Simulation summary

* cubic CuRu₃ [Pm3̄m]: DFT-LDA (remark: doubtful: it includes the strain energy of another functional's geometry) energy of mixing from Cu and Ru in the Fm-3m structure 310.8 meV/atom